DFT results

When Y2NiGe (Amm2) is calculated with HSE06, the near-Fermi-level density of states (DOS, window half-width ≈ 0.2 eV) is 0.397 states/eV per atom and the average Fermi velocity is 3.791 10⁵ m/s.

When SrMnGe (P4/nmm) (+2% uniaxial strain along [001]) is calculated with WC, the total magnetic moment per atom is 0.7 μ_B/atom.

We ran r2SCAN on tetragonal ordered Mg0.5Zn0.5Ag (P4/mmm) and found that its ρλ along the c-axis is 9.569 10⁻¹⁶ Ω m².

We ran r2SCAN+rVV10 on tetragonal AgBPbO4 (I-4) (remark: doubtful: it includes the strain energy of another functional's geometry) and found that its enthalpy of formation is -1.3 eV atom⁻¹.

When ceria (CeO2) (Fm-3m) (ε_biax = +1.5% in the (111) plane, all other strains zero) is calculated with HSE06, the calculated E_g is 3.5 eV. Experimentally, unstrained CeO2 (Fm-3m) has a band gap of 3.2 eV (bulk).

We ran r2SCAN on tetragonal KCaBi (P4/nmm) and found that its calculated E_g is 1.4 eV.

We ran PBEsol on monoclinic Ag2CdGeSeSTe2 (Cm) and found that its V/N is 27 Å³/atom.

When TaNb2Mn3Co3Ga3 (Imm2) is calculated with HSE06, the V/N is 13 Å³/atom.

When orthorhombic BeHf (Cmcm) is calculated with r2SCAN, the near-Fermi-level density of states (DOS, window half-width ≈ 0.2 eV) is 1.009 states/eV per atom, the average Fermi velocity is 3.011 10⁵ m/s, the orientationally averaged unscreened plasma frequency is 4.510 eV and the bulk resistivity × MFP, directional mean is 9.510 10⁻¹⁶ Ω m².

When TaMoGe2Si2 (Amm2) is calculated with r2SCAN, the EPC constant λ is 0.252 and the electronic mean free path at T = 300 K is 11.54 nm.

We ran HSE06 on hexagonal KS (P63/mmc) and found that its calculated E_g is 2.7 eV.

When tetragonal SrCuO2 (-0.8% isotropic strain within the (001) plane) is calculated with PET-OMAD-S (machine-learned potential), the E(ε) − E(0) is 1.830 meV/atom and the mean in-plane stress (negative in compression) is -2.891 GPa.

When YNbO4 (F-43m) is calculated with vdW-DF3-opt1, the compression modulus is 66 GPa.

We ran PBEsol on orthorhombic Ba2PtO4 (Cmmm) and found that its Debye temperature from elastic constants is 283.7 K.

We ran optB86b-vdW+U on powellite (CaMoO4) (+1% isotropic strain within the (001) plane) and found that its E(ε) − E(0) is 1.167 meV/atom and its mean in-plane stress (negative in compression) is 1.664 GPa.

We ran LDA on rhombohedral Sb3Se2 (R-3m) (lattice parameters set to Sb3Te2 values) and found that its near-Fermi-level density of states (DOS, window half-width ≈ 0.2 eV) is 0.662 states/eV per atom.